First-principles data

When BaGe2PdSi (I4mm, #107) is calculated with MACE-MPA-0 (machine-learned potential), the shear modulus (Hill average) is 31.22 GPa, the Young's modulus (Hill average) is 80.77 GPa, the elastic constant C11 is 107.0 GPa, the elastic constant C12 is 42.48 GPa, the elastic constant C13 is 44.17 GPa and the elastic constant C33 is 110.8 GPa.
When ordered ScPt5Sb0.5As0.5 (I4/mmm, #139) is calculated with MACE-MPA-0 (machine-learned potential), the shear modulus (Hill average) is 59.20 GPa, the Young's modulus (Hill average) is 159.5 GPa, the highest zone-centre vibration of the computed cell is 242.6 cm⁻¹, the energy of mixing from ScPt5Sb and ScPt5As in the P4/mmm structure is 17.96 meV/atom, the Poisson's ratio (Hill average) is 0.347 and the longitudinal speed of sound in a polycrystal is 4.046 km/s.
When Pd6CdGa (P-6m2) is calculated with PET-MAD-S 1.6 (machine-learned potential), the shear modulus (Hill average) is 33.32 GPa, the Young's modulus (Hill average) is 92.93 GPa, the highest zone-centre vibration of the computed cell is 222.8 cm⁻¹ and the Poisson's ratio (Hill average) is 0.394.
When Hf2Ti2VN5 (R-3m) is calculated with MACE-MPA-0 (machine-learned potential), the shear modulus (Hill average) is 135.8 GPa, the Young's modulus (Hill average) is 347.3 GPa, the elastic constant C11 is 431.1 GPa, the elastic constant C12 is 159.0 GPa, the elastic constant C13 is 186.9 GPa and the elastic constant C33 is 421.3 GPa.
When AlIrO4 (Cmmm, #65) is calculated with MACE-MPA-0 (machine-learned potential), the shear modulus (Hill average) is 61.96 GPa, the Young's modulus (Hill average) is 166.1 GPa, the Poisson's ratio (Hill average) is 0.340, the longitudinal speed of sound in a polycrystal is 5.760 km/s, the transverse speed of sound in a polycrystal is 2.834 km/s and the elastic Debye temperature is 437.4 K.
We ran SevenNet-l3i5 (machine-learned potential) on YGa3Cu4O8 (C2/m) and found that its shear modulus (Hill average) is 45.48 GPa, its Young's modulus (Hill average) is 123.0 GPa, its highest zone-centre vibration of the computed cell is 709.3 cm⁻¹, its energy of mixing from YCuO2 and GaCuO2 in the P63/mmc structure is 60.83 meV/atom, its Poisson's ratio (Hill average) is 0.352 and its longitudinal speed of sound in a polycrystal is 5.912 km/s.
When Bi3KZn4 (R-3m, #166) is calculated with PET-OMat-S (machine-learned potential), the shear modulus (Hill average) is 5.37 GPa, the Young's modulus (Hill average) is 15.00 GPa, the elastic constant C11 is 39.38 GPa, the elastic constant C12 is 20.19 GPa, the elastic constant C13 is 18.40 GPa and the elastic constant C33 is 29.09 GPa.
When Zn5SSe2Te2 (Cm) is calculated with Stillinger-Weber (force field), the shear modulus (Hill average) is 33.64 GPa, the Young's modulus (Hill average) is 88.83 GPa, the Poisson's ratio (Hill average) is 0.320, the longitudinal speed of sound in a polycrystal is 4.933 km/s, the transverse speed of sound in a polycrystal is 2.537 km/s and the elastic Debye temperature is 291.1 K.
When Fe3Co3Pt2Ni2 (P4mm) is calculated with EAM (force field) (remark: doubtful: it relaxed to a cell whose proportions differ from the given one's by over 8%), the shear modulus (Hill average) is 57.94 GPa, the Young's modulus (Hill average) is 158.5 GPa, the elastic constant C11 is 236.5 GPa, the elastic constant C12 is 188.3 GPa, the elastic constant C13 is 186.8 GPa and the elastic constant C33 is 208.1 GPa.
When As5In6P (P31m, #157) is calculated with GFN1-xTB (tight binding), the shear modulus (Hill average) is 15.31 GPa, the Young's modulus (Hill average) is 42.08 GPa, the highest zone-centre vibration of the computed cell is 327.3 cm⁻¹, the energy of mixing from InP and InAs in the P63mc structure is -13.28 meV/atom, the Poisson's ratio (Hill average) is 0.374 and the Vickers hardness (empirical estimate) is 2.313 GPa.
We ran r2SCAN on H6KMnNa (F-43m, #216) and found that its shear modulus (Hill average) is 10.34 GPa, its Young's modulus (Hill average) is 26.34 GPa, its highest zone-centre vibration of the computed cell is 1751 cm⁻¹, its largest spin moment on one atom is 3.049 μB, its Poisson's ratio (Hill average) is 0.273 and its longitudinal speed of sound in a polycrystal is 4.336 km/s.
We ran EAM (force field) on Co5Cu3Ni4 (Cm, #8) and found that its shear modulus (Hill average) is 67.69 GPa, its Young's modulus (Hill average) is 177.9 GPa, its Poisson's ratio (Hill average) is 0.314, its longitudinal speed of sound in a polycrystal is 5.310 km/s, its transverse speed of sound in a polycrystal is 2.766 km/s and its elastic Debye temperature is 411.1 K.
When Sc3Rh2In3 (P-62m) is calculated with PET-OMAD-S (machine-learned potential), the shear modulus (Hill average) is 50.55 GPa, the Young's modulus (Hill average) is 129.4 GPa, the elastic constant C11 is 174.0 GPa, the elastic constant C12 is 73.06 GPa, the elastic constant C13 is 68.40 GPa and the elastic constant C33 is 124.9 GPa.
We ran PBEsol on PbSe5Sn4 (C2/m, #12) and found that its shear modulus (Hill average) is 31.70 GPa, its Young's modulus (Hill average) is 79.78 GPa, its Poisson's ratio (Hill average) is 0.258, its longitudinal speed of sound in a polycrystal is 3.812 km/s, its transverse speed of sound in a polycrystal is 2.176 km/s and its elastic Debye temperature is 240.8 K.
When AsLaNRu (P4/nmm, #129) is calculated with PET-OMat-S (machine-learned potential), the shear modulus (Hill average) is 64.07 GPa, the Young's modulus (Hill average) is 166.6 GPa, the elastic constant C11 is 189.1 GPa, the elastic constant C12 is 89.17 GPa, the elastic constant C13 is 115.8 GPa and the elastic constant C33 is 256.8 GPa.
We ran PET-MAD-S 1.6 (machine-learned potential) on H6K2Pd (Fm-3m, #225) and found that its shear modulus (Hill average) is 12.14 GPa, its Young's modulus (Hill average) is 29.72 GPa, its elastic constant C11 is 34.29 GPa, its elastic constant C12 is 9.73 GPa, its elastic constant C44 is 12.05 GPa and its Poisson's ratio (Hill average) is 0.224.
We ran SOGGA on KRhSe2 (C2/m, #12) and found that its shear modulus (Hill average) is 30.94 GPa, its Young's modulus (Hill average) is 79.22 GPa, its Poisson's ratio (Hill average) is 0.280, its longitudinal speed of sound in a polycrystal is 4.268 km/s, its transverse speed of sound in a polycrystal is 2.358 km/s and its elastic Debye temperature is 277.6 K.
We ran PET-OMAD-S (machine-learned potential) on C2La6N (C2/m, #12) and found that its shear modulus (Hill average) is 14.77 GPa, its Young's modulus (Hill average) is 40.60 GPa, its Poisson's ratio (Hill average) is 0.375, its longitudinal speed of sound in a polycrystal is 3.424 km/s, its transverse speed of sound in a polycrystal is 1.532 km/s and its elastic Debye temperature is 174.7 K.
When AlPt4Sc2Si (Amm2, #38) is calculated with PET-OMat-S (machine-learned potential), the shear modulus (Hill average) is 65.75 GPa, the Young's modulus (Hill average) is 173.3 GPa, the Poisson's ratio (Hill average) is 0.318, the longitudinal speed of sound in a polycrystal is 4.588 km/s, the transverse speed of sound in a polycrystal is 2.371 km/s and the elastic Debye temperature is 310.9 K.
When FeTaNbS6 (P1) is calculated with PET-OMat-S+D3(BJ) (machine-learned potential), the shear modulus (Hill average) is 31.36 GPa, the Young's modulus (Hill average) is 79.72 GPa, the highest zone-centre vibration of the computed cell is 405.8 cm⁻¹, the energy of mixing from FeTa2S6 and FeNb2S6 in the Cm structure is -2.212 meV/atom and the Poisson's ratio (Hill average) is 0.271.
When ordered ZrAuAl0.75Ga0.25 (P-43m, #215) is calculated with r2SCAN, the shear modulus (Hill average) is 58.71 GPa, the Young's modulus (Hill average) is 152.7 GPa, the energy of mixing from ZrAuGa and ZrAuAl in the F-43m structure is -0.288 meV/atom, the Poisson's ratio (Hill average) is 0.301, the longitudinal speed of sound in a polycrystal is 4.862 km/s and the transverse speed of sound in a polycrystal is 2.595 km/s.
When Ag8Sb (I4/mmm, #139) is calculated with MACE-MPA-0 (machine-learned potential), the shear modulus (Hill average) is 20.05 GPa, the Young's modulus (Hill average) is 55.16 GPa, the elastic constant C11 is 108.5 GPa, the elastic constant C12 is 47.76 GPa, the elastic constant C13 is 66.06 GPa and the elastic constant C33 is 88.36 GPa.
We ran EAM (force field) on Cu2Ni4Pt (P-1, #2) and found that its shear modulus (Hill average) is 74.60 GPa, its Young's modulus (Hill average) is 197.3 GPa, its highest zone-centre vibration of the computed cell is 285.4 cm⁻¹, its energy of mixing from PtNi6 and PtCu6 in the R-3 structure is 9.157 meV/atom, its Poisson's ratio (Hill average) is 0.322 and its longitudinal speed of sound in a polycrystal is 4.938 km/s.
We ran MACE-MPA-0 (machine-learned potential) on Hf4Ti2SiGe3 (Cm) and found that its shear modulus (Hill average) is 67.55 GPa, its Young's modulus (Hill average) is 174.1 GPa, its highest zone-centre vibration of the computed cell is 390.7 cm⁻¹, its energy of mixing from Hf2TiSi2 and Hf2TiGe2 in the C2/m structure is -9.189 meV/atom, its Poisson's ratio (Hill average) is 0.288 and its longitudinal speed of sound in a polycrystal is 4.825 km/s.